{"compound": "GeS", "system": "2D form, uniaxial Δa/a0 = +1.5%, with a the shortest lattice vector", "method": "DFT-r2SCAN", "E_strained − E_unstrained [meV/atom]": 1.009, "2D uniaxial stress σ (positive in tension) [N/m]": 0.501}
{"compound": "alpha-quartz SiO2", "space_group": "P3221, No. 154", "system": "(0001) in-plane biaxial strain of +2%", "method": "DFT-PBE", "E_strained − E_unstrained [meV/atom]": 2.015, "half-trace of the in-plane stress tensor (compression negative) [GPa]": 1.545}
{"compound": "Pt2Al3", "space_group": "P-3m1, No. 164", "system": "(0001) in-plane biaxial strain of -1.6%", "method": "MEAM (force field)", "E_strained − E_unstrained [meV/atom]": 8.764, "half-trace of the in-plane stress tensor (compression negative) [GPa]": -5.511}
{"compound": "MoSSe", "space_group": "P-6m2", "system": "-2.4% uniaxial strain along [1-100]", "method": "PBE+D3(BJ)", "E_strained − E_unstrained [meV/atom]": 7.047, "σ (uniaxial, tension positive) [GPa]": -5.035}
{"compound": "Ga8P5As3", "space_group": "Pm, No. 6", "system": "(100) in-plane biaxial strain of +1%", "method": "DFT-PBE", "E_strained − E_unstrained [meV/atom]": 2.028, "half-trace of the in-plane stress tensor (compression negative) [GPa]": 1.530}
{"compound": "CaCl2-type PtO2", "system": "(001) in-plane biaxial strain of +2.4%", "method": "DFT-PBEsol", "E_strained − E_unstrained [meV/atom]": 13.64, "half-trace of the in-plane stress tensor (compression negative) [GPa]": 8.319}
{"compound": "w-BN", "space_group": "P63mc", "system": "+1% uniaxial strain along [1-100]", "method": "DFT (LDA)", "E_strained − E_unstrained [meV/atom]": 1.635, "σ (uniaxial, tension positive) [GPa]": 9.435}
{"compound": "tetragonal SrTiO3", "system": "uniaxial [001] strain of +3%, laterally clamped", "method": "PET-OMat-S (machine-learned potential)", "E_strained − E_unstrained [meV/atom]": 9.517, "σ (uniaxial, tension positive) [GPa]": 7.929}
{"compound": "Sc2InAl2N5", "space_group": "R-3m, No. 166", "system": "+4.5% shear, axes [11-20] and [1-100]", "method": "PET-OMat-S+D3(BJ) (machine-learned potential)", "E_strained − E_unstrained [meV/atom]": 9.722, "shearing stress [GPa]": 6.746}
{"compound": "Ga4Se3S", "system": "2D form, biaxial strain ε∥ = +0.5%", "method": "PET-OMat-S (machine-learned potential)", "E_strained − E_unstrained [meV/atom]": 0.427, "avg. in-plane σ2D (tension > 0) [N/m]": 0.439}
{"compound": "TaWSi4", "space_group": "C2/m, No. 12", "system": "uniaxial strain ∥ [100]: +1.5%", "method": "SevenNet-l3i5 (machine-learned potential)", "E_strained − E_unstrained [meV/atom]": 2.702, "σ (uniaxial, tension positive) [GPa]": 3.990}
{"compound": "In2Al3P2As3", "space_group": "R3m, No. 160", "system": "(11-20) biaxial strain, ε∥ = -1.5%, ε⊥ = 0", "method": "MACE-MPA-0 (machine-learned potential)", "E_strained − E_unstrained [meV/atom]": 5.998, "half-trace of the in-plane stress tensor (compression negative) [GPa]": -2.699}